Simulation summary

## amorphous oxide with a metal composition of In:Ga:Zn = 5:1:6, O atom (of a hydroxyl; neighbours Zn at 2.01 Å (which has 4 O), Zn at 2.08 Å (4 O), Zn at 2.14 Å (5 O); H at 0.974 Å; 0.97 Å from the defect) at interstitial H (charge +1; as a hydroxyl; nearest metals Zn at 2.5 Å, Zn at 2.5 Å, Zn at 2.5 Å, Zn at 2.6 Å and Zn at 2.8 Å)
r²SCAN ΔSCF results
remark: a learned potential made the glass; includes a lasting rearrangement of the glass; without the cell's charged background, about 0.2 eV higher per unit of positive charge
O 1s core-level binding energy shift relative to the O average in the defect-free film: 1.89 eV

## zinc-blende GaP (F-43m), O on P's site next to a vacancy of Ga, charge -1, spin 1/2, about C1 symmetry, nucleus: P with 3 Ga at 2.32 to 2.36 Å, 3.44 Å from the atom with the most spin
r²SCAN on HSE06 geometries results
Voronoi spin population of the atom: 0.270 electrons

## clean, distorted cubic TaN(100) surface, reacted SiH3Cl (split into SiH2 (on N and Ta), H (on Ta) and Cl (on Ta)), coverage 0.65 per nm²
r²SCAN on r²SCAN+rVV10 geometries results
remark: the thin slab distorts; the surface is metastable, as it has a lower form; other products may be lower
WF after adsorption: 4.02 eV

## surface formed when 12.5 F atoms per nm² are added to clean Ge(100) with p(2×2) dimer buckling, recoil ejection of F from the surface, kick along the outward normal to the F atom, which has 1 F-Ge bond to the surface and is outermost, 1.28 nm² cell at 0 K, one trajectory after a recoil of 5.395 eV
r²SCAN molecular dynamics results
largest force drawing F back toward the surface: 4.09 eV/Å
height gained by the fluorine atom at the force maximum: 0.36 Å
zenith angle of the direction of travel as the ejected F clears the surface: 1 deg
E_∥ of F as it clears the surface: 0.00 eV
kinetic energy E_k of the slab as the fluorine atom comes free of the surface: 0.28 eV
max. displacement in the slab as the F gets clear: 0.44 Å

## rocksalt-structured Al0.75Sc0.25N with 8.33% of its cation sites taken by Mg and 8.33% by Hf, stress-free, one quasi-random Al28Sc12Hf4Mg4N48 cell
HSE06 on r²SCAN+rVV10 geometries results
remark: the same calculation in r2SCAN+rVV10 missed its lab check
energy relative to the wurtzite-type (B4) structure: 61.4 meV per formula unit

## monoclinic gallium sesquioxide, Fe-In pair (Fe_Ga–In_Ga), charge 0, spin 5/2, on the Ga site with 6 O at a mean 2.00 Å and the Ga site with 6 O at a mean 2.00 Å, about C1 symmetry, nucleus: In with 6 O at 2.08 to 2.19 Å, part of the defect, 3.1 Å from the atom with the most spin
PBEsol on HSE06 geometries results
remark: the isotropic part lacks core polarization
¹¹⁵In isotropic hyperfine constant: 13.2 MHz
axial component of the ¹¹⁵In hyperfine tensor, (A∥ − a_iso)/2: 0.73 MHz

## splitting of Al(CH3)3* into Al(CH3)2* and CH3* on the aluminum-terminated (110) face of Al3Ti already carrying 15.0 adsorbed fluorine atoms per square nanometer, 1.4 nm² cell
harmonic transition-state theory on optB88-vdW//rev-vdW-DF2 results
remark: the same calculation in rev-vdW-DF2 missed its lab check on clean surfaces' barriers; the layer has a lower arrangement that the search missed; the saddle has no imaginary mode on a rigid slab; the surface itself rearranges; may include a further rebuilding of the surface; any barrier to entering the layer is left out; the saddle is mainly another motion than the bond's breaking
log10 of the reactive sticking coefficient at 300 °C, neglecting site blocking by the layer: -3.5

## amorphous ZrSiO4, reaction Si-O + H2 → Si-H + H-O of one molecule with one Si-O bond, mean over 3 typical bonds
PBE0-D3(BJ) on r²SCAN+rVV10 geometries results
remark: barely checked against measurements; a learned potential made the glass; probably about 0.2 eV too low, to judge by coupled cluster on molecules; the search is unsure in glasses with a metal; at some sites the attacked bond doesn't fully break
E_TS (vs. free gas + empty glass): 2.43 eV